Cu2HgPbSe2Te2 (space group C2) | r²SCAN | computed energy band gap: 0.00 eV
TiSn3S7Te (space group P3m1) | MS0 | computed energy band gap: 0.00 eV
RhScGe (space group P$\bar{6}$2m), +0.8% uniaxial deformation along [11$\bar{2}$0] | GGA-PBEsol | electronic density of states near the Fermi level (within about 0.2 eV): 0.421 states/eV per atom | energy difference ΔE with respect to the unstrained lattice: 0.588 meV atom⁻¹ | uniaxial stress (tension positive): 1.538 GPa
TiYNO$_2$ (space group I2$_1$2$_1$2$_1$) | MACE-MPA-0 (machine-learned potential) | minimum optical phonon frequency ω$_{min}$ at the Γ point (imaginary modes negative): 37.24 1/cm